| Formula | Space group | Case | Method | Defect formation energy [eV] |
|---|---|---|---|---|
| YSn2 intermetallic | Cmcm | neutral tin vacancy (V_Sn), 4c position, (x, y, z) = (0, 0.75, 0.25), tin-rich environment | r2SCAN | 1.28 |
| IrTe2 | C2/m | neutral Te vacancy, site 4i at 0.22 0 0.74, Te-rich | r2SCAN | 2.60 |
| K2NiF4-type Ca2SiO4 | - | neutral oxygen vacancy (V_O), 4c position, (x, y, z) = (0, 0.5, 0), oxygen-rich environment | r2SCAN | 6.45 |
| Mg3ZnS4 (magnesium zinc sulfide) | P-43m | neutral magnesium vacancy (V_Mg), magnesium chemical potential at its upper limit | r2SCAN | 6.18 |
| monoclinic Nb2Ca2O7 | - | neutral calcium vacancy (V_Ca), under Ca-rich growth conditions, 2a site at x = 0.23, y = 0.42, z = 0.41 | r2SCAN | 9.48 |
| SnNbS2 | P63/mmc | neutral Nb vacancy, Nb-rich | r2SCAN | 4.92 |
| YCu2O4 (yttrium copper oxide) | I4_1/a | neutral yttrium vacancy (V_Y), yttrium chemical potential at its upper limit | r2SCAN | 12.03 |
| Cs5Sr intermetallic | Cmmm | neutral strontium vacancy (V_Sr), strontium chemical potential at its upper limit | r2SCAN | -0.27 |
| Ca2Cu2Zn15 intermetallic | R-3m | neutral copper vacancy (V_Cu), copper chemical potential at its upper limit | r2SCAN | 0.62 |
| Gd3CuO6 (gadolinium copper oxide) | P-1 | neutral oxygen vacancy (V_O), 2i site at (0.49, 0.74, 0.98), O-rich conditions | r2SCAN | 2.10 |
| fct PtFe | - | neutral platinum vacancy (V_Pt), platinum chemical potential at its upper limit | r2SCAN | 2.20 |
| SrNi4O8 (strontium nickel oxide) | R-3m | neutral oxygen vacancy (V_O), 6c position, (x, y, z) = (0, 0, 0.22), oxygen-rich environment | r²SCAN+U | 1.03 |
| BaPTe3 | P2_1/c | neutral phosphorus vacancy (V_P), phosphorus chemical potential at its upper limit | r²SCAN+rVV10 | 1.39 |
| SrAu2Sn2 | P4/nmm | neutral Sr vacancy, Sr-rich | r2SCAN | 3.44 |
| Nb4AlC3 (niobium aluminum carbide) | P6_3/mmc | neutral carbon vacancy (V_C), under C-rich growth conditions, 2a site at x = 0, y = 0, z = 0 | r2SCAN | 0.54 |
| PdSe2 | C2/c | neutral Pd vacancy, Pd-rich | r2SCAN | 2.06 |